Calculated properties

OsTe3 in Pnnm | r2SCAN+rVV10 | net magnetic moment μ 0.0 Bohr magnetons per atom
ThNd9 in P4/m | r2SCAN+rVV10 (remark: 4f moments left out) | net magnetic moment μ 0.0 Bohr magnetons per atom
HfZrC in C2/m | r²SCAN | net magnetic moment μ 0.0 Bohr magnetons per atom
PbPt2Dy2 in P4/mbm | r²SCAN (remark: 4f moments left out) | net magnetic moment μ 0.0 Bohr magnetons per atom
PdNi3Si4 in Pm | r²SCAN | net magnetic moment μ 0.0 Bohr magnetons per atom
W5SbO18(NO2) in Cm | r2SCAN+U | net magnetic moment μ 0.0 Bohr magnetons per atom
BiNa4Cs5 in P4/m | r2SCAN+rVV10 (remark: the magnetic order is undecided) | net magnetic moment μ 0.2 Bohr magnetons per atom
AlCo2Fe2B4 in Immm | r²SCAN | net magnetic moment μ 0.0 Bohr magnetons per atom
CuLi2PO4 in Pmn21 | r2SCAN+U | net magnetic moment μ 0.0 Bohr magnetons per atom
MgCdS2 in P-4m2 | r²SCAN | net magnetic moment μ 0.0 Bohr magnetons per atom
IrSc6O12 in R-3 | r²SCAN | net magnetic moment μ 0.0 Bohr magnetons per atom
NbCoB4 in Cmmm | PBEsol | net magnetic moment μ 0.0 Bohr magnetons per atom
Mg3Ag6Ge4O12 in C2/m | r²SCAN | net magnetic moment μ 0.0 Bohr magnetons per atom
IrFe in Pm-3m | r²SCAN | net magnetic moment μ 0.0 Bohr magnetons per atom
Al7Hf6 in R-3m | r²SCAN | net magnetic moment μ 0.0 Bohr magnetons per atom
Sr6CBi2 in Fm-3m | r²SCAN | net magnetic moment μ 0.0 Bohr magnetons per atom
Na5Pr4Ge4O16F in I-4 | r²SCAN (remark: 4f moments left out) | net magnetic moment μ 0.0 Bohr magnetons per atom
Sc3MnCo4Ru4Al4 in P-43m | r²SCAN | net magnetic moment μ 0.0 Bohr magnetons per atom
IrBe5 in F-43m | r²SCAN | net magnetic moment μ 0.0 Bohr magnetons per atom
Ta7Re4B4 in Immm | r²SCAN | net magnetic moment μ 0.0 Bohr magnetons per atom
Cs2P4O11 in Fmm2 | HSEsol | net magnetic moment μ 0.0 Bohr magnetons per atom
ZnCdK2P2 in Pmm2 | r2SCAN+rVV10 | net magnetic moment μ 0.0 Bohr magnetons per atom
ZnHf2S4 in Fd-3m | r²SCAN | net magnetic moment μ 0.0 Bohr magnetons per atom
carbon disulfide (CS2) in Cmce | rev-vdW-DF2 | net magnetic moment μ 0.0 Bohr magnetons per atom